Computed values

diamond cubic Si (Fd-3m), S on Si's site next to interstitial H, charge 0, spin 1/2, about C3v symmetry, nucleus: Si with 4 Si at 2.35 to 2.36 Å, 3.86 Å from the atom with the most spin, mean of 3 alike by HSE06 hybrid DFT (remark: the cell is far too small for this state; the isotropic part lacks core polarization) → isotropic hyperfine interaction with the ²⁹Si nucleus -22.4 MHz, axial spin-dipolar term b of the ²⁹Si A-tensor (A∥ = a_iso + 2b) -0.62 MHz
4H-CSi, vacant Si site next to substitutional S on the C site (Vac_Si–S_C), 4H polytype, charge 0, spin 1, on the hexagonal site of C and the hexagonal site of Si, about Cs symmetry, nucleus: Si with 4 C at 1.83 to 1.91 Å, 1.83 Å from the atom with the most spin, mean of 2 alike, the lower in isotropic coupling's size of 2 such by r2SCAN on HSE06 geometries (remark: the isotropic part lacks core polarization) → isotropic hyperfine interaction with the ²⁹Si nucleus 11.8 MHz, axial spin-dipolar term b of the ²⁹Si A-tensor (A∥ = a_iso + 2b) -0.41 MHz
beta-N4Si3, substitutional Mg on the Si site next to substitutional Ge on the Si site (Mg_Si–Ge_Si), charge -1, spin 1/2, about Cs symmetry, nucleus: Si with 4 N at 1.72 to 1.73 Å, 1.73 Å from the atom with the most spin by PBEsol on HSE06 geometries (remark: the isotropic part lacks core polarization) → isotropic hyperfine interaction with the ²⁹Si nucleus 21.0 MHz, axial spin-dipolar term b of the ²⁹Si A-tensor (A∥ = a_iso + 2b) 0.45 MHz
zinc-blende Si0.5Ge0.5, substitutional Ni on the Si site (Ni_Si), an ordered alloy, charge +1, spin 1/2, about C3v symmetry, nucleus: Si with 4 Ge at 2.39 to 2.41 Å, 3.94 Å from the atom with the most spin, mean of 3 alike by PBEsol on HSE06 geometries (remark: sensitive to the k-mesh; the isotropic part lacks core polarization) → isotropic hyperfine interaction with the ²⁹Si nucleus -19.0 MHz, axial spin-dipolar term b of the ²⁹Si A-tensor (A∥ = a_iso + 2b) -4.24 MHz
alpha-quartz O2Si, substitutional Ir on the Si site (Ir_Si), charge -2, spin 1/2, about C1 symmetry, nucleus: Si with 4 O at 1.58 to 1.64 Å, 3.04 Å from the atom with the most spin by PBEsol on HSE06 geometries (remark: the isotropic part lacks core polarization) → isotropic hyperfine interaction with the ²⁹Si nucleus 4.21 MHz, axial spin-dipolar term b of the ²⁹Si A-tensor (A∥ = a_iso + 2b) -0.87 MHz